First-principles data

Compound; Symmetry; Method; E_form [eV per atom]
InCuXeBr4; I-4, tetragonal; r2SCAN+rVV10; -0.62
FeY2S4; Cmc2_1, orthorhombic; r2SCAN+rVV10; -1.83